Computed values

Crystal  Space group  Case  Functional  Remark  Result
second transition state in the aqueous cleavage of the Si-O bond of Si(C2H5)(CH3)2-OSiH3 (a cluster model of a silylated oxide or low-k film) by F⁻  -  3 further explicit waters, etchant at 1 mol/L, associative path; at this point: Si-O breaks  ωB97M-V/SMD//B3LYP-D4  -  WBI(Si–O_leaving) 0.25; intrinsic atomic orbital partial charge on the central silicon atom 1.56 e; partial charge on the leaving oxygen from intrinsic atomic orbital analysis -1.02 e
third transition state in the aqueous cleavage of the Si-N bond of Si(OSiH3)2(NH2)-NHSiH3 (a cluster model of silicon oxynitride) by HO2⁻ (keeping its O-O bond)  -  3 further explicit waters, etchant at 1 mol/L, associative path; at this point: Si-N breaks  ωB97M-V/SMD//B3LYP-D4  -  WBI(Si–N_leaving) 0.16; intrinsic atomic orbital partial charge on the central silicon atom 1.82 e; partial charge on the leaving nitrogen from intrinsic atomic orbital analysis -1.02 e
ZnO (P63mc) with V on 6.25% of the Zn sites (2.6×10²¹ cm⁻³)  -  periodic array of neutral dopants, at the undoped r2SCAN lattice, no spin-orbit coupling  TASK on r2SCAN geometries  not checked against measurements; dopant states pin the Fermi level, so the carrier count is an estimate  Fermi energy referenced to the CBM (RBA, dopant-free host, same electron density) 1.475 eV; density of states at the Fermi energy for a rigid-band model of the pristine host with equal electron density 2.7e+21 per eV per cm³
bare Co(0001) surface  -  ordered monolayer of the carboxylic acid C12H25NO2 (R-COOH → RCOO* + ½ H2, R = 11-aminoundecyl), Γ = 3.81 molecules nm⁻², 1/cell  r2SCAN+rVV10 on rev-vdW-DF2 geometries  not checked against measurements; uncertain by about 0.2 μB  change in the ferromagnetic slab's spin magnetic moment on monolayer formation 0.3 μB per molecule
Mn_Co at the Σ9 (221)[11̄0] STGB in fluorite-structured CoSi₂  -  solute on the Co site 0.2 Å away from the interface plane, boundary area of 1.27 nm² per solute atom  r2SCAN  not checked against measurements; a lower, rearranged form isn't counted  energy of the segregated solute minus that of the solute on a substitutional site in bulk CoSi₂ -0.47 eV
hydroxylated wurtzite ZnO(0001) (5.6 bridging OH/nm²)  -  surface Zn atom (bonded to 3 O, and to O of the adsorbate; 1.4 Å below the adsorbate-free surface's top heavy atom) beside the adsorbed product of the step OH* + MeOH → OMe* + H2O, adsorbed at an areal density of 0.92/nm²  PBEsol ΔSCF on r2SCAN+rVV10 geometries  the slab has an unscreened polarization field; the slab's own field lowers the top's lines by roughly 0.2 eV against the substrate's; its calibration, in a metal, may not carry over; the product may have lower forms  binding energy Eb of the zinc 2p3/2 level with respect to the vacuum level of the surface without adsorbates (calibrated to one measured line) 1024.29 eV
amorphous Al₂O₃/amorphous SiO₂ heterostructure  -  O atom (bonded to 1 H at 0.97 Å, 1 Si at 1.68 Å and 1 Al at 2.01 Å; bonded to the added H; 0.5 Å into the amorphous SiO2 from the interface) at an O vacancy with added 2 H (charge +4; 1.4 Å into the amorphous Al2O3 from the interface) in a stack  PBEsol ΔSCF on HSE06 geometries  atoms' shifts narrowly missed their lab check; one small model of the interface; includes a wider rearrangement of the stack; an unsure alignment; the passivant doesn't stay bonded at the defect; includes this model's interface dipole  core-level shift (CLS) of O 1s from its mean binding energy inside the pristine (defect-free) amorphous Al₂O₃ 3.90 eV; initial-state (IS) core-level shift ΔEIS of O 1s, with the mean binding energy inside the defect-free amorphous Al₂O₃ taken as zero 3.30 eV; O 1s CLS, screening part (ref. mean line inside defect-free a-Al₂O₃) 0.60 eV
alpha-aluminium oxide  -  Zr_{Al}-C_{Al} pair, charge +1, spin 1/2, about C3 symmetry, nucleus: Zr with 6 O at 2.00 to 2.10 Å, part of the defect, 3.07 Å from the atom with the most spin  HSE06  this charge is never the stable one; the isotropic part is numerically unsure by about 3 MHz; the isotropic part lacks core polarization  zirconium-91 principal hyperfine coupling (smallest in magnitude) 3.36 MHz; intermediate-magnitude principal value of the ⁹¹Zr hyperfine tensor 4.68 MHz; largest-magnitude principal value of the ⁹¹Zr hyperfine tensor 4.68 MHz
Si:O (Fd-3m, 3.12 at.% substitutional, N_O = 1.5×10²¹ cm⁻³)  -  neutral dopant superlattice, r2SCAN cell parameters of the undoped host, mm2 (C2v) symmetry at the dopant, SOC excluded  r2SCAN  not checked against measurements; the host is distorted throughout the cell  VBM shift upon doping, with host-core alignment -0.142 eV; unfolded spectral weight of the valence band maximum 68 %; fraction of the valence band edge state on oxygen 1.9 %; energy shift of the bottom of the conduction band on doping, with the cores of the host atoms lined up 0.040 eV; spectral weight PKm(k) of the conduction band edge state 89 %; proportion of the CBM wavefunction residing on O 1.7 %
an O vacancy holding two H in amorphous In-Ga-Zn oxide (In:Ga:Zn = 3:1:2)  -  mean over sites  DD-PBE0 + transition-state theory with r2SCAN prefactors  a learned potential made the glass; not checked against measurements; a larger cell would probably lower r2SCAN's barrier at most sites  common logarithm of the lowest-barrier rate per second for two H on metal sites combining into H₂, q = 0, 100 °C -2.2; common logarithm of the lowest-barrier rate per second for two H on metal sites combining into H₂, q = 0, 250 °C 2.0; common logarithm of the lowest-barrier rate per second for two H on metal sites combining into H₂, q = 0, 400 °C 4.4
indium zinc oxide (amorphous, 1 In per 1 Zn)  -  In atom (bonded to 5 O; to 4 O without the defect; 2.66 Å from the defect) at interstitial H (charge +1; as a hydroxyl; nearest metals Zn at 2.2 Å, In at 2.6 Å, In at 2.7 Å, In at 2.7 Å and In at 2.9 Å)  HSE06 on r2SCAN geometries  such values missed their lab check, which had only other elements; a learned potential made the glass  ¹¹⁵In C_Q -360 MHz
clean Rh(111) surface  -  band of the Rh-O stretch of O bonded to Mo and Rh (2 modes per cell) at the reacting site after the step MoO2Cl2 → MoO2Cl* + Cl*, 1.0 nm² surface cell  r2SCAN+rVV10  such values missed their lab check in r2SCAN+rVV10; the product may have lower forms  intensity-weighted band centre (harmonic) 373 1/cm
bare α-quartz SiO₂(0001), dangling bonds closed as Si–O–Si bridges  -  etch step (*O)3SiF + HF(g) + HF(g) → (*O)2SiF2 + *OH + HF(g) (HF breaking the Si-O back bond, with a second HF as the proton's relay; once the site has reacted with 1 HF), cell area 1.44 nm²  RPBE//r2SCAN+rVV10  not checked against measurements  pre-reaction coadsorption energy of the two molecules (negative values indicate binding) -0.20 eV; net energy change from isolated reactants to isolated products 0.44 eV; reaction energy from separated reactants to separated products at the most favorable site found -0.07 eV; reaction energy before product desorption (relative to isolated reactants) 0.37 eV
Ni(CH₂CHCH₂)* + H* -> Ni* + CH₃CHCH₂* on nickel(111)  -  -  harmonic transition-state theory on r2SCAN+rVV10//rev-vdW-DF2  the same calculation in rev-vdW-DF2 missed its lab check on barriers; the saddle is only one stage's, and another may be higher; DFT didn't follow the whole path  log10 of the forward rate coefficient in s⁻¹ per surface site at 200 °C, for unit coverages of the reactants 5.0; log10 of the forward rate coefficient in s⁻¹ per surface site at 300 °C, for unit coverages of the reactants 6.3; log10 of the forward rate coefficient in s⁻¹ per surface site at 400 °C, for unit coverages of the reactants 7.2; log10 of the reverse reaction rate per site in s⁻¹ at unit coverages and 300 °C 9.6
oxalic-acid wet-etch step cleaving the Sn-O bond of Sn(OH)₃-OSn(OH)₃, a cluster representing SnO₂, in water  -  with 3 extra explicit water molecules and 1 M etchant, route where the new group first attaches to the metal  ωB97M-V/SMD//B3LYP-D4  this method missed its lab check; includes the metal's uptake of water; the metal may hold too few waters; forms with a further bridge, which can be much lower, were left out  electronic complexation energy (reactant complex minus separated reactants) -162.5 kJ/mol; electronic energy of the first saddle point (Sn–O bond formation) measured from the separated reactants -159.8 kJ/mol; Eel(INT1, bond intact, new non-water group on the metal) − Eel(separated reactants) -186.1 kJ/mol; relative electronic energy of TS2 (Sn–O bond forming, separated reactants = 0) -176.1 kJ/mol; electronic energy, with respect to the isolated reactants, of the second intermediate with the bond unbroken and a new group other than H2O bound to the metal centre -239.5 kJ/mol
gaseous Rh(PF3)3  -  name: tris(trifluorophosphine)rhodium  binary-encounter-Bethe (BEB) theory on G0W0 levels//ωB97X-D3(BJ)  not checked against measurements  total electron impact ionisation cross-section at 70 eV 22.9 Å²; total electron impact ionisation cross-section at 100 eV 23.9 Å²; total electron impact ionisation cross-section at 200 eV 21.3 Å²; total electron impact ionisation cross-section at 500 eV 13.7 Å²; total electron impact ionisation cross-section at 1000 eV 8.67 Å²
adsorbed H₂O₂ on bare Al(111)  -  coverage 0.91 per nm², reacted: split into OH2 (on Al) and O (on Al), 1 O-O and 1 O-H bonds opened and 1 O-H bond formed  rev-vdW-DF2  the same calculation in r2SCAN+rVV10 missed its lab check  energy of reactive adsorption from the gas phase, negative for exothermic adsorption -6.03 eV
zinc-blende ZnS(110), with one H2S for each top Zn, a third of them split into SH and H  -  band of the torsion of SH bonded to Zn (mixed with the torsion of SH2 bonded to Zn; one mode per cell) at the reacting site before the step S-H* + MoO2Cl2 → S-MoO2Cl* + HCl, 1.2 nm² cell  PBEsol  not checked against measurements; less sure, as it couples to atoms that were held  out-of-plane IR intensity per cell 0.3 km/mol
ordered Hf₀.₅Zr₀.₅O₂  Pc  Va_{O}-Sr_{Hf} pair, polar orthorhombic phase, Hf and Zr in alternate (001) planes, charge +1, spin 1/2, on the O site with 2 Hf and 1 Zr at a mean 2.11 Å, about C1 symmetry, nucleus: Hf with 8 O at 2.05 to 2.83 Å, 2.83 Å from the atom with the most spin  PBEsol on HSE06 geometries  this charge is never the stable one  spin density integrated over the atom's Voronoi cell -0.006 electrons
amorphous In-Ga-Zn oxide (In:Ga:Zn = 10:1:1)  -  O atom (neighbours In at 2.12 Å (which has 5 O), In at 2.13 Å (6 O), In at 2.22 Å (4 O), In at 2.52 Å (6 O); 3.56 Å from the defect) at an O vacancy holding one H (charge -1; as H on metal; the missing O was bonded to 3 In; nearest metals In at 1.8 Å, In at 2.2 Å, In at 2.2 Å, In at 2.9 Å and In at 3.6 Å)  LAK on r2SCAN geometries  such values missed their lab check; a learned potential made the glass; it may ionize in a larger cell; metals trap two of the electrons, and in HSE06 such forms are almost never as stable as charge +1  C_Q (e²qQ/h) of ¹⁷O 1.71 MHz; electric-field-gradient (EFG) asymmetry η 0.53
one Kr atom on free-standing monolayer h-BN with a triangular 16-atom hole (ten B and six N) whose 12 rim atoms are replaced by O  -  relaxed defect asymmetric between its two sides, one designated the upper  HSE06-D3(BJ) on r2SCAN+rVV10 geometries  r2SCAN+rVV10 missed its lab check on the few such cases measured  upper-side physisorption energy E_ads, negative for binding -0.090 eV
amorphous Ga-Zn oxide (Ga:Zn = 1:1)  -  O atom (bonded to 1 Ga and 2 Zn; 2.78 Å from the defect) at interstitial H (charge -1; as H on metal; nearest metals Zn at 1.7 Å, Zn at 1.8 Å, Zn at 2.3 Å, Zn at 2.4 Å and Zn at 2.7 Å)  LAK on r2SCAN geometries  such values missed their lab check; a learned potential made the glass; usually not the lowest form at this charge; includes a lasting rearrangement of the glass  C_Q (e²qQ/h) of ¹⁷O 4.68 MHz
non-crystalline GeO₂  -  reaction Ge-O + HBr → Ge-Br + H-O of one molecule with one Ge-O bond, attack on the Ge of an GeO4 unit at one 1.74 Å bond chosen for a low saddle point, leaving O shared by 2 Ge with a bridging angle of 131°  PBE0-D3(BJ) on r2SCAN+rVV10 geometries  not checked against measurements; a learned potential made the glass  insertion energy of the intact molecule from the gas phase to a site beside the bond in the empty glass -0.16 eV
aqueous oxidation of the Si-Si bond of SiHF₂-SiH₃ (a silicon cluster model) by H₂O₂ with F⁻  -  +3 explicit H2O, [preassociated etchant] = 1 M, stepwise oxidation  ωB97M-V/SMD//B3LYP-D4  this method missed its lab check; the change with temperature is unreliable  overall free-energy barrier ΔG‡ (80 °C, largest climb from the reactants or any earlier minimum, even an off-pathway one) 64.0 kJ/mol; log₁₀(k_TST/s⁻¹) per bond (80 °C, [preassociated etchant] = 1 M) 3.4